Compound & Space group & Case & Theory & Remark & Result \\
\hline
alpha-SV$_3$ & - & r2SCAN-optimized geometry & PBEsol + Boltzmann transport with a constant mean free path & the same calculation in r2SCAN missed its lab check & weak-field ordinary Hall coefficient at 295 K with the magnetic field along the a axis 0.782 ×10⁻¹⁰ m³/C; R$_H$ (ordinary, B → 0, B ∥ c, T = 295 K, negative if electron-like) -6.37 ×10⁻¹⁰ m³/C; ordinary ⟨R$_H$⟩ (295 K, B → 0, orientation average) -1.60 ×10⁻¹⁰ m³/C \\
D0a Ni$_3$Ta & - & crystal structure from r2SCAN, cell edges a, c, b in order of increasing length & HSE06 + Boltzmann transport with a constant mean free path & the same calculation in r2SCAN missed its lab check; so anisotropic that a polycrystal's value can lie far from the mean & weak-field ordinary Hall coefficient at 295 K with the magnetic field along the a axis 2.49 ×10⁻¹⁰ m³/C; ordinary R$_H$ at 295 K (H ∥ b, low-field limit, negative if electron-like) -0.369 ×10⁻¹⁰ m³/C; R$_H$ (ordinary, B → 0, B ∥ c, T = 295 K, negative if electron-like) 0.147 ×10⁻¹⁰ m³/C; ordinary ⟨R$_H$⟩ (295 K, B → 0, orientation average) 0.757 ×10⁻¹⁰ m³/C \\
chromium tetraboride (CrB$_4$) & Immm & structure optimized with r2SCAN, axes chosen so that c > b > a & r²SCAN + Boltzmann transport with a constant relaxation time & this method missed its lab check on Hall coefficients for a constant mean free path; the lattice has imaginary phonons at 295 K in one or more functionals; so anisotropic that a polycrystal's value can lie far from the mean & weak-field ordinary Hall coefficient at 295 K with the magnetic field along the a axis 9.31 ×10⁻¹⁰ m³/C; ordinary R$_H$ at 295 K (H ∥ b, low-field limit, negative if electron-like) -4.30 ×10⁻¹⁰ m³/C; R$_H$ (ordinary, B → 0, B ∥ c, T = 295 K, negative if electron-like) -22.1 ×10⁻¹⁰ m³/C; ordinary ⟨R$_H$⟩ (295 K, B → 0, orientation average) -5.69 ×10⁻¹⁰ m³/C \\
Ge$_3$Lu$_5$ & P6$_3$/mcm & r2SCAN-optimized geometry & r²SCAN + Boltzmann transport with a constant mean free path & this method missed its lab check & weak-field ordinary Hall coefficient at 295 K with the magnetic field along the a axis -7.00 ×10⁻¹⁰ m³/C; R$_H$ (ordinary, B → 0, B ∥ c, T = 295 K, negative if electron-like) -22.2 ×10⁻¹⁰ m³/C; ordinary ⟨R$_H$⟩ (295 K, B → 0, orientation average) -12.1 ×10⁻¹⁰ m³/C \\
ZrGa2-type Al$_2$Ti & - & crystal structure from r2SCAN, cell edges a, c, b in order of increasing length & HSE06 + Boltzmann transport with a constant mean free path & the same calculation in r2SCAN missed its lab check & weak-field ordinary Hall coefficient at 295 K with the magnetic field along the a axis 1.72 ×10⁻¹⁰ m³/C; ordinary R$_H$ at 295 K (H ∥ b, low-field limit, negative if electron-like) 4.87 ×10⁻¹⁰ m³/C; R$_H$ (ordinary, B → 0, B ∥ c, T = 295 K, negative if electron-like) 2.53 ×10⁻¹⁰ m³/C; ordinary ⟨R$_H$⟩ (295 K, B → 0, orientation average) 3.04 ×10⁻¹⁰ m³/C \\
Ga$_2$La & P6/mmm & r2SCAN-optimized geometry & LAK + Boltzmann transport with a constant relaxation time & the same calculation in r2SCAN missed its lab check on Hall coefficients for a constant mean free path; the lattice has imaginary phonons at 295 K in one or more functionals; a component's sign depends on the scattering that is assumed & weak-field ordinary Hall coefficient at 295 K with the magnetic field along the a axis 3.01 ×10⁻¹⁰ m³/C; R$_H$ (ordinary, B → 0, B ∥ c, T = 295 K, negative if electron-like) 2.74 ×10⁻¹⁰ m³/C; ordinary ⟨R$_H$⟩ (295 K, B → 0, orientation average) 2.92 ×10⁻¹⁰ m³/C \\
Heusler LuNi2Sn & Fm-3m & - & PBEsol + Boltzmann transport with electron-phonon scattering & the same calculation in r2SCAN missed its lab check on Hall coefficients for a constant mean free path & low-field ordinary Hall constant at 295 K (positive if hole-like) 3.60 ×10⁻¹⁰ m³/C; phonon-limited μ$_H$(295 K) 8.9 cm²/Vs \\
half-Heusler MgPdSb & F$\bar{4}$3m & r2SCAN-optimized geometry & r²SCAN + spin-orbit coupling + Boltzmann transport with a constant relaxation time & the same calculation in r2SCAN missed its lab check on Hall coefficients for a constant mean free path & low-field ordinary Hall constant at 295 K (positive if hole-like) 1.77 ×10⁻¹⁰ m³/C \\
NaS$_2$Sn & R$\bar{3}$m & r2SCAN-optimized geometry & LAK + Boltzmann transport with a constant mean free path & the same calculation in r2SCAN missed its lab check; the lattice has imaginary phonons at 295 K in one or more functionals; a component's sign depends on the scattering that is assumed; so anisotropic that a polycrystal's value can lie far from the mean & weak-field ordinary Hall coefficient at 295 K with the magnetic field along the a axis 0.653 ×10⁻¹⁰ m³/C; R$_H$ (ordinary, B → 0, B ∥ c, T = 295 K, negative if electron-like) -3.69 ×10⁻¹⁰ m³/C; ordinary ⟨R$_H$⟩ (295 K, B → 0, orientation average) -0.794 ×10⁻¹⁰ m³/C \\
Sn$_4$Zr$_5$ & P6$_3$/mcm & r2SCAN-optimized geometry & LAK + Boltzmann transport with a constant relaxation time & the same calculation in r2SCAN missed its lab check on Hall coefficients for a constant mean free path; so anisotropic that a polycrystal's value can lie far from the mean & weak-field ordinary Hall coefficient at 295 K with the magnetic field along the a axis 1.07 ×10⁻¹⁰ m³/C; R$_H$ (ordinary, B → 0, B ∥ c, T = 295 K, negative if electron-like) 6.59 ×10⁻¹⁰ m³/C; ordinary ⟨R$_H$⟩ (295 K, B → 0, orientation average) 2.91 ×10⁻¹⁰ m³/C \\
LuRhGe & Pnma & r2SCAN structure, axes b < a < c & LAK + Boltzmann transport with a constant relaxation time & the same calculation in r2SCAN missed its lab check on Hall coefficients for a constant mean free path & weak-field ordinary Hall coefficient at 295 K with the magnetic field along the a axis 3.65 ×10⁻¹⁰ m³/C; ordinary R$_H$ at 295 K (H ∥ b, low-field limit, negative if electron-like) 2.42 ×10⁻¹⁰ m³/C; R$_H$ (ordinary, B → 0, B ∥ c, T = 295 K, negative if electron-like) -2.98 ×10⁻¹⁰ m³/C; ordinary ⟨R$_H$⟩ (295 K, B → 0, orientation average) 1.03 ×10⁻¹⁰ m³/C \\
Cu$_4$Ge$_4$Lu$_3$ & Immm & structure optimized with r2SCAN, axes chosen so that c > b > a & PBEsol + Boltzmann transport with a constant relaxation time & the same calculation in r2SCAN missed its lab check on Hall coefficients for a constant mean free path; a component's sign depends on the scattering that is assumed; so anisotropic that a polycrystal's value can lie far from the mean & weak-field ordinary Hall coefficient at 295 K with the magnetic field along the a axis 7.50 ×10⁻¹⁰ m³/C; ordinary R$_H$ at 295 K (H ∥ b, low-field limit, negative if electron-like) -1.09 ×10⁻¹⁰ m³/C; R$_H$ (ordinary, B → 0, B ∥ c, T = 295 K, negative if electron-like) 9.17 ×10⁻¹⁰ m³/C; ordinary ⟨R$_H$⟩ (295 K, B → 0, orientation average) 5.19 ×10⁻¹⁰ m³/C \\
PbS$_2$Ta & P6$_3$/mmc & r2SCAN-optimized geometry & r²SCAN + spin-orbit coupling + Boltzmann transport with a constant mean free path & the same calculation in r2SCAN missed its lab check; may not be converged; so anisotropic that a polycrystal's value can lie far from the mean & weak-field ordinary Hall coefficient at 295 K with the magnetic field along the a axis 6.68 ×10⁻¹⁰ m³/C; R$_H$ (ordinary, B → 0, B ∥ c, T = 295 K, negative if electron-like) 3.46 ×10⁻¹⁰ m³/C; ordinary ⟨R$_H$⟩ (295 K, B → 0, orientation average) 5.61 ×10⁻¹⁰ m³/C \\
A7 elemental phosphorus & R$\bar{3}$m & - & r²SCAN + Boltzmann transport with electron-phonon scattering & this method missed its lab check on Hall coefficients for a constant mean free path; without dispersion, so weakly bound layers or chains may lie too far apart & weak-field ordinary Hall coefficient at 295 K with the magnetic field along the a axis 52.3 ×10⁻¹⁰ m³/C; R$_H$ (ordinary, B → 0, B ∥ c, T = 295 K, negative if electron-like) 5.24 ×10⁻¹⁰ m³/C; ordinary ⟨R$_H$⟩ (295 K, B → 0, orientation average) 36.6 ×10⁻¹⁰ m³/C; μ$_{Hall}$ (295 K, e-ph scattering only, from direction-averaged quantities) 91 cm²/Vs \\
AuGeLa & P6$_3$mc & r2SCAN-optimized geometry & LAK + Boltzmann transport with a constant mean free path & the same calculation in r2SCAN missed its lab check; the mean Hall coefficient's sign depends on the scattering that is assumed; so anisotropic that a polycrystal's value can lie far from the mean & weak-field ordinary Hall coefficient at 295 K with the magnetic field along the a axis -15.7 ×10⁻¹⁰ m³/C; R$_H$ (ordinary, B → 0, B ∥ c, T = 295 K, negative if electron-like) -2.19 ×10⁻¹⁰ m³/C; ordinary ⟨R$_H$⟩ (295 K, B → 0, orientation average) -11.2 ×10⁻¹⁰ m³/C \\
In$_2$Ni$_3$S$_2$ & R$\bar{3}$m & r2SCAN-optimized geometry & r²SCAN + spin-orbit coupling + Boltzmann transport with a constant relaxation time & the same calculation in r2SCAN missed its lab check on Hall coefficients for a constant mean free path; so anisotropic that a polycrystal's value can lie far from the mean & weak-field ordinary Hall coefficient at 295 K with the magnetic field along the a axis -2.94 ×10⁻¹⁰ m³/C; R$_H$ (ordinary, B → 0, B ∥ c, T = 295 K, negative if electron-like) 1.43 ×10⁻¹⁰ m³/C; ordinary ⟨R$_H$⟩ (295 K, B → 0, orientation average) -1.48 ×10⁻¹⁰ m³/C \\
Rh$_3$Te$_2$ & Cmcm & crystal structure from r2SCAN, cell edges a, c, b in order of increasing length & HSE06 + Boltzmann transport with a constant mean free path & the same calculation in r2SCAN missed its lab check; the mean Hall coefficient's sign depends on the scattering that is assumed; so anisotropic that a polycrystal's value can lie far from the mean & weak-field ordinary Hall coefficient at 295 K with the magnetic field along the a axis -4.85 ×10⁻¹⁰ m³/C; ordinary R$_H$ at 295 K (H ∥ b, low-field limit, negative if electron-like) 1.24 ×10⁻¹⁰ m³/C; R$_H$ (ordinary, B → 0, B ∥ c, T = 295 K, negative if electron-like) 0.900 ×10⁻¹⁰ m³/C; ordinary ⟨R$_H$⟩ (295 K, B → 0, orientation average) -0.902 ×10⁻¹⁰ m³/C \\
rutile platinic oxide & - & r2SCAN-optimized geometry & PBEsol + Boltzmann transport with a constant relaxation time & the same calculation in r2SCAN missed its lab check on Hall coefficients for a constant mean free path; it has a gap, or nearly one, in some functional, so may be no metal; the lattice has imaginary phonons at 295 K in one or more functionals; a component's sign depends on the scattering that is assumed & weak-field ordinary Hall coefficient at 295 K with the magnetic field along the a axis -5.91 ×10⁻¹⁰ m³/C; R$_H$ (ordinary, B → 0, B ∥ c, T = 295 K, negative if electron-like) -2.29 ×10⁻¹⁰ m³/C; ordinary ⟨R$_H$⟩ (295 K, B → 0, orientation average) -4.71 ×10⁻¹⁰ m³/C \\
La$_2$PbZn$_5$ & Cmcm & crystal structure from r2SCAN, cell edges a, c, b in order of increasing length & PBEsol + Boltzmann transport with a constant relaxation time & the same calculation in r2SCAN missed its lab check on Hall coefficients for a constant mean free path; a component's sign depends on the scattering that is assumed; so anisotropic that a polycrystal's value can lie far from the mean & weak-field ordinary Hall coefficient at 295 K with the magnetic field along the a axis -6.35 ×10⁻¹⁰ m³/C; ordinary R$_H$ at 295 K (H ∥ b, low-field limit, negative if electron-like) -0.237 ×10⁻¹⁰ m³/C; R$_H$ (ordinary, B → 0, B ∥ c, T = 295 K, negative if electron-like) 5.66 ×10⁻¹⁰ m³/C; ordinary ⟨R$_H$⟩ (295 K, B → 0, orientation average) -0.309 ×10⁻¹⁰ m³/C \\
Ni$_4$Sc$_3$Si$_4$ & Immm & structure optimized with r2SCAN, axes chosen so that c > b > a & PBEsol + Boltzmann transport with a constant relaxation time & the same calculation in r2SCAN missed its lab check on Hall coefficients for a constant mean free path; a component's sign depends on the scattering that is assumed & weak-field ordinary Hall coefficient at 295 K with the magnetic field along the a axis 5.86 ×10⁻¹⁰ m³/C; ordinary R$_H$ at 295 K (H ∥ b, low-field limit, negative if electron-like) 3.75 ×10⁻¹⁰ m³/C; R$_H$ (ordinary, B → 0, B ∥ c, T = 295 K, negative if electron-like) 0.151 ×10⁻¹⁰ m³/C; ordinary ⟨R$_H$⟩ (295 K, B → 0, orientation average) 3.25 ×10⁻¹⁰ m³/C \\
spinel nickel cobalt sulphide & - & r2SCAN-optimized geometry & r²SCAN + Boltzmann transport with a constant relaxation time & this method missed its lab check on Hall coefficients for a constant mean free path & low-field ordinary Hall constant at 295 K (positive if hole-like) -0.812 ×10⁻¹⁰ m³/C \\
B$_2$CI$_5$La$_4$ & C2/m & structure optimized with r2SCAN, axes chosen so that a > c > b & PBEsol + Boltzmann transport with a constant mean free path & the same calculation in r2SCAN missed its lab check; without dispersion, so weakly bound layers or chains may lie too far apart; a component's sign depends on the scattering that is assumed; so anisotropic that a polycrystal's value can lie far from the mean; numerically unsure, as it hardly conducts in one direction & ordinary ⟨R$_H$⟩ (295 K, B → 0, orientation average) -47.5 ×10⁻¹⁰ m³/C \\
pyrite-type copper diselenide & - & r2SCAN-optimized geometry & PBEsol + Boltzmann transport with a constant relaxation time & the same calculation in r2SCAN missed its lab check on Hall coefficients for a constant mean free path & low-field ordinary Hall constant at 295 K (positive if hole-like) 3.21 ×10⁻¹⁰ m³/C \\
Al$_2$Pt$_3$Sr & P6/mmm & r2SCAN-optimized geometry & HSE06 + Boltzmann transport with a constant mean free path & the same calculation in r2SCAN missed its lab check; so anisotropic that a polycrystal's value can lie far from the mean & weak-field ordinary Hall coefficient at 295 K with the magnetic field along the a axis 4.16 ×10⁻¹⁰ m³/C; R$_H$ (ordinary, B → 0, B ∥ c, T = 295 K, negative if electron-like) -8.49 ×10⁻¹⁰ m³/C; ordinary ⟨R$_H$⟩ (295 K, B → 0, orientation average) -0.057 ×10⁻¹⁰ m³/C \\
YNi4P2 & P42/mnm & r2SCAN structure & r²SCAN + Boltzmann transport with a constant relaxation time & this method missed its lab check on Hall coefficients for a constant mean free path & weak-field ordinary Hall coefficient at 295 K with the magnetic field along the a axis 3.35 ×10⁻¹⁰ m³/C; R$_H$ (ordinary, B → 0, B ∥ c, T = 295 K, negative if electron-like) 8.83 ×10⁻¹⁰ m³/C; ordinary ⟨R$_H$⟩ (295 K, B → 0, orientation average) 5.17 ×10⁻¹⁰ m³/C \\
CrB-type calcium monosilicide & Cmcm & r²SCAN meta-GGA geometry, axes labelled b, a, c from longest to shortest & r²SCAN + Boltzmann transport with a constant relaxation time & this method missed its lab check on Hall coefficients for a constant mean free path; the mean Hall coefficient's sign depends on the scattering that is assumed; so anisotropic that a polycrystal's value can lie far from the mean & weak-field ordinary Hall coefficient at 295 K with the magnetic field along the a axis -6.98 ×10⁻¹⁰ m³/C; ordinary R$_H$ at 295 K (H ∥ b, low-field limit, negative if electron-like) 16.5 ×10⁻¹⁰ m³/C; R$_H$ (ordinary, B → 0, B ∥ c, T = 295 K, negative if electron-like) 6.20 ×10⁻¹⁰ m³/C; ordinary ⟨R$_H$⟩ (295 K, B → 0, orientation average) 5.23 ×10⁻¹⁰ m³/C \\
HfB12 & Fm-3m & r2SCAN structure & r²SCAN + Boltzmann transport with a constant mean free path & this method missed its lab check & low-field ordinary Hall constant at 295 K (positive if hole-like) -2.28 ×10⁻¹⁰ m³/C \\
Pb$_5$Sc$_6$ & Ibam & r²SCAN meta-GGA geometry, axes labelled b, a, c from longest to shortest & PBEsol + Boltzmann transport with a constant relaxation time & the same calculation in r2SCAN missed its lab check on Hall coefficients for a constant mean free path; a component's sign depends on the scattering that is assumed & weak-field ordinary Hall coefficient at 295 K with the magnetic field along the a axis 11.2 ×10⁻¹⁰ m³/C; ordinary R$_H$ at 295 K (H ∥ b, low-field limit, negative if electron-like) 13.1 ×10⁻¹⁰ m³/C; R$_H$ (ordinary, B → 0, B ∥ c, T = 295 K, negative if electron-like) 1.04 ×10⁻¹⁰ m³/C; ordinary ⟨R$_H$⟩ (295 K, B → 0, orientation average) 8.45 ×10⁻¹⁰ m³/C \\
AsPdS & P2$_1$3 & r2SCAN-optimized geometry & HSE06 + Boltzmann transport with a constant mean free path & the same calculation in r2SCAN missed its lab check; the mean Hall coefficient's sign depends on the scattering that is assumed & low-field ordinary Hall constant at 295 K (positive if hole-like) 6.14 ×10⁻¹⁰ m³/C \\
CaAu4Cd2 & I4/mmm & r2SCAN structure & r²SCAN + spin-orbit coupling + Boltzmann transport with a constant mean free path & the same calculation in r2SCAN missed its lab check; a component's sign depends on the scattering that is assumed & weak-field ordinary Hall coefficient at 295 K with the magnetic field along the a axis 2.06 ×10⁻¹⁰ m³/C; R$_H$ (ordinary, B → 0, B ∥ c, T = 295 K, negative if electron-like) 1.56 ×10⁻¹⁰ m³/C; ordinary ⟨R$_H$⟩ (295 K, B → 0, orientation average) 1.89 ×10⁻¹⁰ m³/C \\
Hf$_2$Ni$_2$Sn & P4$_2$/mnm & r2SCAN-optimized geometry & r²SCAN + Boltzmann transport with a constant mean free path & this method missed its lab check; the mean Hall coefficient's sign depends on the scattering that is assumed; the bands' parts of the mean Hall coefficient nearly cancel, so unequal scattering could change even its sign & weak-field ordinary Hall coefficient at 295 K with the magnetic field along the a axis -6.41 ×10⁻¹⁰ m³/C; R$_H$ (ordinary, B → 0, B ∥ c, T = 295 K, negative if electron-like) 10.7 ×10⁻¹⁰ m³/C; ordinary ⟨R$_H$⟩ (295 K, B → 0, orientation average) -0.693 ×10⁻¹⁰ m³/C \\
D023-Ga$_3$Zr & - & r2SCAN-optimized geometry & HSE06 + Boltzmann transport with a constant relaxation time & the same calculation in r2SCAN missed its lab check on Hall coefficients for a constant mean free path; so anisotropic that a polycrystal's value can lie far from the mean & weak-field ordinary Hall coefficient at 295 K with the magnetic field along the a axis -4.13 ×10⁻¹⁰ m³/C; R$_H$ (ordinary, B → 0, B ∥ c, T = 295 K, negative if electron-like) -2.11 ×10⁻¹⁰ m³/C; ordinary ⟨R$_H$⟩ (295 K, B → 0, orientation average) -3.46 ×10⁻¹⁰ m³/C \\